| crystal | space group | theory | vibrational free energy F_vib at T = 50 K [meV/atom] | vibrational free energy F_vib at T = 100 K [meV/atom] | vibrational free energy F_vib at T = 200 K [meV/atom] | vibrational free energy F_vib at T = 298 K [meV/atom] | vibrational free energy F_vib at T = 600 K [meV/atom] | vibrational free energy F_vib at T = 1000 K [meV/atom] |
|---|---|---|---|---|---|---|---|---|
| apatite-type Sr5(AsO4)3Cl | - | r²SCAN | 61 | 59 | 45 | 24 | -79 | -271 |
| CaLu2O4 | Fd-3m, no. 227 | r²SCAN | 56 | 54 | 44 | 25 | -71 | -254 |
| Ruddlesden-Popper caesium tetrachlorocadmate | - | r²SCAN+rVV10 | 18 | 10 | -20 | -62 | -235 | -524 |
| Ba6O5F | C2/m | r²SCAN | 29 | 24 | 4 | -28 | -168 | -414 |
| Mg6HfS8 | Fm-3m, no. 225 | r²SCAN | 41 | 39 | 26 | 3 | -108 | -315 |
| CaAsP | Pm, no. 6 | r²SCAN | 35 | 31 | 15 | -13 | -139 | -365 |
| RbPrS2 | R-3m, no. 166 | r²SCAN+rVV10 | 27 | 23 | 1 | -32 | -176 | -427 |
| Cd2Sn2Sb3As | C2, no. 5 | r²SCAN+rVV10 | 21 | 13 | -15 | -55 | -221 | -501 |